Computed values

Formula; Symmetry; Case; Theory; Remark; Result
AlMn(110); Pm-3m; 10.3 Å film; r²SCAN; -; net spin moment 1.72 Bohr magnetons per atom
CNb3Si; Cmcm; nitrogen replacing carbon (N_C), 1 in 6; r²SCAN; -; D(E) averaged from about 0.4 eV below to about 0.4 eV above EF 0.427 states/eV per atom
BRu3Ta; Pm-3m; neutral native tantalum interstitial (Ta_i), 40-atom cell; r²SCAN; -; D(E) averaged from about 0.4 eV below to about 0.4 eV above EF 0.349 states/eV per atom
Ba2P(001); Fd-3m; 6.6 Å film; r²SCAN; -; WF 2.27 eV
Co2Ni4Pd3(001); C2/m; 11.0 Å film; HSE12; -; WF 4.33 eV
SSc2SeTe; Cm; -; r²SCAN+rVV10; -; theoretical electronic band gap 0.48 eV
FeNi2Pt(100); I4/mmm; 5.5 Å film; HSE06; doubtful: the cells may be in different spin or electronic states, so their differences needn't come from the stated change; net spin moment 1.44 Bohr magnetons per atom
alpha-MnMoO4; C2/m; Ga substituting for Mn (site 2 of 2), 1 in 4; r²SCAN+rVV10; not the ground state; "net magnetic moment of the simulation cell (spin only) 16 μ_B; largest local magnetic moment (spin contribution) 4.209 μ_B"
Cr3C; Pnma; (001) surface, 6.7 Å film; r²SCAN; -; WF 4.53 eV
RhSnTe(010); P2_1/c; 9.9 Å film; r²SCAN+rVV10; -; theoretical electronic band gap 0.00 eV
Bi2In2Te5; P-3m1; zinc replacing indium (Zn_In), 1 in 8; r²SCAN+D3(BJ); -; "unit-cell parameter a 4.333 Å; cell parameter along the c axis 18.02 Å; average distance from the impurity site to the 3 nearest atoms 2.578 Å; relative change in volume per atom 0.227 %"
C5Ta4V; I4/mmm; phosphorus replacing carbon (P_C) (next to 6 Ta), 1 in 25; r²SCAN; doubtful: the cells may differ in a second way, such as a distortion that only some of them made, so their differences needn't come from the stated change; average distance from the impurity site to the 6 nearest atoms 2.425 Å